First-principles data

r²SCAN+rVV10 run on In3ScSe6 (space group I41/amd) finished: formation energy from the elements = -0.97 eV atom⁻¹
r²SCAN+rVV10 run on Zn3TeSe2O4 (space group P21/c) finished: formation energy from the elements = -1.15 eV atom⁻¹